Calculated properties

[HSE06-D3(BJ)//r²SCAN+rVV10] non-crystalline Si3N4 with 4.3 surface NH2 and 4.3 surface NH per square nanometer, reaction [C7H5O2]* + MoCl5 → Cl* + [C7H5O2]MoCl4 at a full inhibitor layer of benzoic acid (bound by PhCOOH + NH2* → C7H5O2* + NH3; 4.3 per nm²), slab cell with a surface area of 1.16 nm² (remark: not checked against measurements; from a constrained structure, not a true saddle; its edge-sharing tetrahedra may be unusually reactive; one patch of a glass that a learned potential made; the slab has a lower form): apparent barrier (transition state vs. separated reactants) = 3.66 eV